Calculations on neutral C at an interstitial site (C<sub>i</sub>) in ZrCr<sub>6</sub>Ge<sub>6</sub> (#191) (39-site supercell, all Δμ = 0 relative to the elemental phases) with LDA (remark: doubtful: it includes the strain energy of another functional's geometry) yield an energy of formation of 1.99 eV.
With r2SCAN, we obtain for neutral antisite Mn on the Cu sublattice (Mn<sub>Cu</sub>) in TlCuMnSe<sub>2</sub> (#119) (25-site supercell, all Δμ = 0 relative to the elemental phases) (remark: not the ground state) an energy of formation of 0.16 eV.
Calculations on a neutral B interstitial in WMo2C3 (P-62m) (36-atom cell, from the pure elements) with r2SCAN+SOC yield an energy of formation of 0.70 eV.
With r2SCAN, we obtain for neutral N at an interstitial site (N<sub>i</sub>) in Ti<sub>2</sub>ZnO (#11) (32-site supercell, all Δμ = 0 relative to the elemental phases) an energy of formation of -1.91 eV.
With MACE-MPA-0 (machine-learned potential), we obtain for neutral antisite W on the Ge sublattice (W<sub>Ge</sub>) in W<sub>3</sub>MoGe<sub>2</sub>Si<sub>6</sub> (#12) (36-site supercell, all Δμ = 0 relative to the elemental phases) an energy of formation of 1.67 eV.
Calculations on neutral antisite S on the Te sublattice (S<sub>Te</sub>) in MoWS<sub>2</sub>Te<sub>2</sub> (#187) (24-site supercell, all Δμ = 0 relative to the elemental phases) with r2SCAN+rVV10 (remark: doubtful: it includes the strain energy of another functional's geometry) yield an energy of formation of -1.49 eV.
Calculations on neutral antisite Al on the In sublattice (Al<sub>In</sub>) in InAl<sub>3</sub>N<sub>4</sub> (#4) (32-site supercell, all Δμ = 0 relative to the elemental phases) with vdW-DF-C09 (remark: doubtful: it includes the strain energy of another functional's geometry) yield an energy of formation of -3.17 eV.
With PBEsol, we obtain for the neutral Al vacancy (V<sub>Al</sub>) (4-fold site) in NiZn<sub>2</sub>Al<sub>6</sub> (#157) (27-site supercell, all Δμ = 0 relative to the elemental phases) an energy of formation of 1.27 eV.
Calculations on a neutral N interstitial in Y3TiGa12 (P4/mmm) (32-atom cell, from the pure elements) with LDA (remark: doubtful: it includes the strain energy of another functional's geometry) yield an energy of formation of -0.21 eV.
Calculations on a neutral Pd monovacancy (site 2 of 2) in Pd3AuTe8 (No. 12) (36-atom cell, from the pure elements) with r2SCAN+rVV10+SOC (remark: doubtful: it includes the strain energy of another functional's geometry) yield an energy of formation of 1.58 eV.
Calculations on the neutral Ge vacancy (V<sub>Ge</sub>) (site 6 of 6) in SnGe<sub>6</sub>Si (#8) (32-site supercell, all Δμ = 0 relative to the elemental phases) with r2SCAN+rVV10 yield an energy of formation of 2.57 eV.
With HSE06, we obtain for neutral interstitial Te (Te<sub>i</sub>) in Na<sub>6</sub>OTe<sub>2</sub> (#164) (27-site supercell, all Δμ = 0 relative to the elemental phases) (remark: doubtful: it includes the strain energy of another functional's geometry) an energy of formation of 1.21 eV.
Calculations on neutral antisite In on the Ca sublattice (In<sub>Ca</sub>) in Ca<sub>2</sub>Au<sub>3</sub>InAl<sub>4</sub> (#115) (30-site supercell, all Δμ = 0 relative to the elemental phases) with r2SCAN+SOC (remark: doubtful: it includes the strain energy of another functional's geometry) yield an energy of formation of 2.64 eV.
With HSE06, we obtain for the neutral I vacancy (V<sub>I</sub>) in EuBrI (#62) (24-site supercell, all Δμ = 0 relative to the elemental phases) (remark: doubtful: it includes the strain energy of another functional's geometry) an energy of formation of 3.39 eV.
Calculations on the neutral Bi vacancy (V<sub>Bi</sub>) (site 1 of 5) in Bi<sub>5</sub>SbTe<sub>9</sub> (#156) (45-site supercell, all Δμ = 0 relative to the elemental phases) with HSE06+D3(BJ) (remark: doubtful: it includes the strain energy of another functional's geometry) yield an energy of formation of 3.73 eV.
With rVV10, we obtain for neutral interstitial As (As<sub>i</sub>) in In<sub>7</sub>P<sub>2</sub>As<sub>2</sub>Sb<sub>3</sub> (#119) (28-site supercell, all Δμ = 0 relative to the elemental phases) (remark: doubtful: it includes the strain energy of another functional's geometry) an energy of formation of 2.32 eV.